{"compound": "Si(CH3)3–OSiH3 + OH⁻(aq) (Si–O cleavage, low-k SiCOH cluster model)", "system": "3 added explicit waters, c(etchant) = 1 mol/L, along the associative path", "method": "DLPNO-CCSD(T)/CBS//B3LYP-D4 plus ωB97M-V/SMD solvation", "remark": "this method missed its lab check; the change with temperature is unreliable", "log10 of the pseudo-first-order Eyring rate constant per bond in s⁻¹ at 80 °C and 1 mol/L etchant": -0.1}
{"compound": "amorphous HfO2 film surface with an areal OH density of 6.7/nm²", "system": "reaction [C4H10O3P]H* + HfCp(NMe2)3 → [C4H10O3P]Hf(C5H5)(NMe2)2* + HNMe2 (HfCp(NMe2)3 = (cyclopentadienyl)tris(dimethylamido)hafnium) at a full inhibitor layer of butylphosphonic acid (bound by BuPO3H2 + OH* → PC4H10O3* + H2O; 3.3 per nm²), cell footprint 1.19 nm²", "method": "r2SCAN+rVV10", "remark": "not checked against measurements; one patch of a glass that a learned potential made", "final-state energy with products adsorbed, relative to reactants at infinite separation [eV]": -0.84, "reaction energy to the fully separated products, referenced to the separated reactants [eV]": -0.75}
{"compound": "the reaction (CH3)3CNH2* → (CH3)3CNH* + H* on Si-terminated Mo5Si3(110)", "method": "optB88-vdW//rev-vdW-DF2", "remark": "not checked against measurements", "ΔE of reaction with adsorbates at infinite separation [eV]": -0.88}
{"compound": "H/Si(001)-(2×1) (fully covered apart from the reacting sites)", "system": "band of the symmetric Ge-H stretch of GeH3 bonded to Ge (one mode per cell) at the reacting site after the step GeH4(g) → GeH3* + H* (at the two atoms of one dimer (bare Si and bare Ge)), cell covering 2.4 square nanometres", "method": "r2SCAN+rVV10", "remark": "not checked against measurements; this method's intensities are noisy on Si and Ge, and weak ones by twofold or more; the product may have lower forms", "per-cell infrared absorption intensity for light polarized normal to the surface [km/mol]": 30}
{"compound": "the gas-phase dissociative electron attachment e⁻ + CFCl2Br → CFCl2 + Br⁻", "method": "CCSD(T)//ωB97X-D3(BJ)", "remark": "not checked against measurements", "thermochemical threshold Eth(0 K) [eV]": -0.75}
{"compound": "wurtzite Al0.75Sc0.25N containing 2.08 at.% yttrium relative to total cations", "system": "stress-free, Al35Sc12YN48 SQS supercell, one configuration", "method": "PBEsol", "static dielectric constant perpendicular to c at fixed strain": 9.77, "static k value along c at fixed strain": 13.04}
{"compound": "second transition state in the aqueous cleavage of the Hf-O bond of Hf(OH)3-OZr(OH)3 (a cluster model of doped or mixed HfO2) by HF with H3O⁺", "system": "3 further explicit waters, etchant at 1 mol/L, its parts already together, a path on which the metal first binds the new group; at this point: 2 H transfers", "method": "B3LYP-D4/C-PCM", "Hf–O(leaving group) distance [Å]": 2.079, "imaginary frequency magnitude [cm-1]": 374}
{"compound": "a free-standing (111) film of 5 cation layers cut from monoclinic (P21/c) Hf0.5Zr0.5O2", "system": "Hf and Zr in alternate planes, with 4 H2O taken up on each face per 49 Å² cell", "method": "r2SCAN+rVV10", "remark": "not checked against measurements; sensitive to the arrangement of H", "Δd_1,2/d_bulk (cation layers counted from the higher-vacuum-level face) [%]": 0.2, "Δd_2,3/d_bulk (cation layers counted from the higher-vacuum-level face) [%]": 0.2, "Δd_3,4/d_bulk (cation layers counted from the higher-vacuum-level face) [%]": 0.2, "Δd_4,5/d_bulk (cation layers counted from the higher-vacuum-level face) [%]": 0.3}
{"compound": "wurtzite GaN", "space_group": "P6_3mc", "system": "V_Ga–S_N center, charge -2, atom: S with 3 Ga at 2.24 to 2.25 Å, part of the defect", "method": "HSE06 ΔSCF on r2SCAN geometries", "remark": "such values missed their lab check, which had only other elements", "S 2p BE shift referenced to the sulfur-on-nitrogen defect with charge +1 [eV]": -1.91}
{"compound": "the gas-phase dissociative electron attachment e⁻ + ZrEtCl3 → ZrEtCl2 + Cl⁻", "method": "CCSD(T)//ωB97X-D3(BJ)", "remark": "not checked against measurements", "thermochemical threshold Eth(0 K) [eV]": 1.57}
{"compound": "the aqueous cleavage of the Si-O bond of Si(OH)3-OSn(OH)3 (a cluster model of a silicate of Sn) by HF2⁻", "system": "3 further explicit waters, etchant at 1 mol/L, associative path", "method": "r2SCAN-D4/SMD//B3LYP-D4", "remark": "this method missed its lab check; the metal has fewer neighbors than in many solids, so may react far more easily than its film; the metal may hold too few waters; forms with a further bridge, which can be much lower, were left out", "Gibbs free energy of activation ΔG‡ at 25 °C for the greatest climb from the reactants or any previously reached minimum [kJ mol⁻¹]": 47.6, "log10 of the pseudo-first-order Eyring rate constant per bond in s⁻¹ at 25 °C and 1 mol/L etchant": 4.4}
{"compound": "OH-terminated a-SiO2, 4.1 OH/nm²", "system": "etch step (*O)3Si(OH) + HF(g) → (*O)3SiF + H2O(g) (HF replacing OH), at one SiO₄ unit with initial-state Si–O distances of 1.59, 1.61, 1.64 and 1.65 Å, lateral cell area 1.45 nm²", "method": "transition-state theory on ωB97M-V//r2SCAN+rVV10 with a CCSD(T) cluster correction", "remark": "r2SCAN+rVV10 missed its lab check on barriers; a lower path may exist; one patch of a glass that a learned potential made; one site of one small amorphous model; the surface is metastable, as it has a lower form", "log10 of the rate per empty site in s⁻¹ for gas-phase reactant at 1 Torr crossing the barrier at 25 °C": -14.8, "log10 of the rate per empty site in s⁻¹ for gas-phase reactant at 1 Torr crossing the barrier at 250 °C": -7.5, "log10 of the rate per empty site in s⁻¹ for gas-phase reactant at 1 Torr crossing the barrier at 600 °C": -3.5, "log10 of the rate constant (s⁻¹) from the adsorbed state at 25 °C": -13.9, "log10 of the rate constant (s⁻¹) from the adsorbed state at 250 °C": -2.5, "log10 of the rate constant (s⁻¹) from the adsorbed state at 600 °C": 3.6}